DFT results

Formula & Space group & Case & Functional & Result \\
\hline
BiKO$_{6}$OsSc & #4 & - & hybrid DFT (HSE06) & largest atomic moment 1.31 μB; magnetisation 0.00 T; lead of parallel spins over the best other order -46 meV per magnetic atom \\
B$_{25}$N$_{20}$Pt$_{48}$ & #81 & - & DFT (r2SCAN) & calculated band gap 0.00 eV \\
Ga$_{2}$O$_{5}$Zn$_{2}$ & #12 & - & DFT (r2SCAN) & formation energy -1.88 eV/atom \\
AgPtSe2 & P21/m & - & r2SCAN+rVV10 & density 9.53 g/cm³; energy above competing phases 28 meV/atom; cohesive energy 3.98 eV/atom; states at Fermi level 0.20 per eV per atom \\
Na3LiFe4O12 & R3 & - & DFT (r2SCAN) & shear modulus 47 GPa; Young's modulus 121 GPa \\
O$_{2}$Zn$_{3}$ & #115 & - & DFT (r2SCAN) & calculated band gap 0.00 eV \\
YZn4Ge2 & R-3m & - & DFT (r2SCAN) & density 5.91 g/cm³; cohesive energy 2.71 eV/atom; states at Fermi level 0.231 per eV per atom \\
K2RuO2 & I4/mmm & - & DFT (r2SCAN) & magnetisation 0.00 T; size of the spin polarisation at Fermi level 0.00 % \\
Cr2P & Pnma & (101) surface & DFT-PBEsol & work function 4.58 eV \\
CoGeLa & #129 & double counting: fixed, kelvin: 600 & PBEsol+DMFT at 600 K with a fixed double counting, paramagnetic & paramagnet's gap by DMFT 0.0 eV; mass enhancement by DMFT 2.10; electronic heat capacity coefficient γ by DMFT, per formula unit 20.3 mJ/(mol K²); paramagnet's largest lasting local moment along one axis by DMFT 0.60 μB; largest instantaneous local moment along one axis by DMFT 1.53 μB \\
Mn4Fe5 & P21/m & - & DFT (r2SCAN) & largest atomic moment 3.50 μB; magnetisation 0.00 T; size of the spin polarisation at Fermi level 0.00 % \\
NaS$_{8}$V$_{4}$ & #8 & - & DFT (r2SCAN) & volume 20.8 Å³/atom \\
GeIrLi$_{2}$O$_{6}$ & #146 & - & DFT (r2SCAN) & formation energy -1.51 eV/atom \\
NbScSe$_{4}$ & #2 & spin polarization neglected & r2SCAN+rVV10 & volume 23.3 Å³/atom \\
Ir$_{2}$MoO$_{7}$ & #4 & - & r2SCAN+rVV10 & formation energy -1.40 eV/atom \\
CdCuO$_{2}$ & #12 & temperature: 300 & r2SCAN+U & share of the heat-carrying phonons' scattering that is by four-phonon collisions at 300 K by the Boltzmann equation in r2SCAN+U 8.0 %; free path beyond which half of the heat is carried at 300 K by the Boltzmann equation in r2SCAN+U 33.0 nm \\